Crystal & System & Functional & Distance from the Ta atom to its nearest neighbour, Se (charge +2) [Å] & Displacement of the Ta atom from the lattice site (charge +2) [Å] \\
\hline
rhombohedral Bi2Se3 & Ta_Bi center & r²SCAN+rVV10 & 2.54 & 0.12 \\